DFT results

According to DFT (LDA), Ti4N3O (Cmmm) (on the lattice of Zr4N3O) has an electronic DOS in a window of about ±0.2 eV centered on the Fermi energy of 0.483 states/eV per atom.